First-principles data

| Formula | Functional | Hirshfeld charge q_Nb in reactant 1 [e] | Reacting N-O bond distance in reactant 2 [angstrom] | MBO of the reacting N–O bond in reactant 2 | Second reactant's Hirshfeld charge on the reaction-site nitrogen atom [e] |
|---|---|---|---|---|---|
| the gas-phase oxygen transfer NbCp(CO)3 + N2O → NbOCp(CO)3 + N2 | ωB97X-D3(BJ) | 0.40 | 1.18 | 1.74 | 0.22 |